Calculated properties

MnPtZn$_2$ (P4/mmm), at p = 2.5 GPa | optB88-vdW | total magnetic moment per atom: 0.86 Bohr magnetons per atom
Y$_3$MnAl$_3$Pb$_2$ (P-62m) | r²SCAN | formation energy from the elements: -0.49 eV/atom
Nb$_2$W$_4$Mo$_3$ (P-3m1) | r²SCAN | electronic DOS in a window of about ±0.2 eV centered on the Fermi energy: 0.438 states/eV per atom
FeRh$_3$Al$_2$ (P4/mmm), -0.8% equibiaxial strain in (001) | DFT-LDA | total magnetic moment per atom: 0.65 Bohr magnetons per atom
Fe$_4$Pd$_3$ (I4/mmm), lattice fixed to that of Fe$_4$Co$_3$ | GGA-PBEsol | total magnetic moment per atom: 1.52 Bohr magnetons per atom
Al$_9$In$_3$N$_2$ (P-3m1) | TM | electronic DOS in a window of about ±0.4 eV centered on the Fermi energy: 0.350 states/eV per atom
CuIn2Bi (R3m), -1.2% biaxial strain in the (0001) plane | r²SCAN (remark: doubtful) | E(ε) − E(0): 2.068 meV/atom
Mg$_2$LaBiO$_6$ (R3) | MACE-MPA-0 (machine-learned potential) | bulk modulus: 101 GPa
Ni$_4$Ru$_3$Al (Pmmm) | GGA-PBEsol | volume per atom: 11.9 Å³/atom
AgSeO₂F (P2₁/m) | M06-SX | computed E$_g$: 4.45 eV
In$_4$GeP$_2$Te (I-42m) | PET-OMAD-S+D3(BJ) (machine-learned potential) (remark: without LO-TO splitting) | highest-frequency Γ mode without LO–TO splitting: 310 cm^-1
4H-Ge (P63/mmc), +3% shear strain between [11-20] and [1-100] | GGA-PBEsol | k at 589 nm: 1.952 | 193 nm refractive index: 0.795 | k at 193 nm: 2.555 [measured: unstrained Ge (Fd-3m): refractive index = 4 (rounded)]
Ag$_3$P$_{11}$ (Cm), -1.5% equibiaxial strain in (001) | r²SCAN | computed E$_g$: 0.94 eV
VNb$_2$WSe$_8$ (Pmm2) | r2SCAN+D3(BJ) | electronic DOS in a window of about ±0.4 eV centered on the Fermi energy: 0.310 states/eV per atom | modulus of rigidity (Hill average): 28.41 GPa | VRH-averaged elastic modulus E: 70.95 GPa | maximum site-projected spin moment: 1.399 Bohr magnetons | ν$_{VRH}$: 0.249
LaIrGa$_2$ (Cmcm) | GGA-PBEsol | bulk modulus: 104 GPa
Sc$_3$CoRh$_2$Pt$_6$ (C2/m), ε$_{biax}$ = -3.6% in the (001) plane, all other strains zero | PET-OMat-S (machine-learned potential) | E(ε) − E(0): 62.44 meV/atom | average of the two in-plane principal stresses (tension taken as positive): -20.00 GPa